Computed values

## IGZO (InGaZnO₄) (space group P2/m), defect pair of an O self-interstitial and a Hf-for-In substitution, Ga and Zn ordered in rows, charge 0, spin 1/2, on the In site with 6 O at a mean 2.19 Å, about Cs symmetry, nucleus: Zn with 6 O at 2.02 to 2.26 Å, 2.07 Å from the atom with the most spin
DFT-HSE06 results
remark: this charge is never the stable one; the isotropic part lacks core polarization
isotropic ⁶⁷Zn hyperfine coupling a: -23.0 MHz
axial ⁶⁷Zn hyperfine coupling b (A∥ = a + 2b): 0.72 MHz

## zinc oxide (ZnO), defect pair of a Zn vacancy defect and a Ga-for-Zn substitution, charge +1, spin 1, about Cs symmetry, nucleus: Zn with 4 O at 1.94 to 2.00 Å, 2.0 Å from the atom with the most spin, mean of 2 alike, the lower in isotropic coupling's size of 2 such
r²SCAN on HSE06 geometries results
remark: the isotropic part lacks core polarization
isotropic ⁶⁷Zn hyperfine coupling a: -9.99 MHz
axial ⁶⁷Zn hyperfine coupling b (A∥ = a + 2b): -1.04 MHz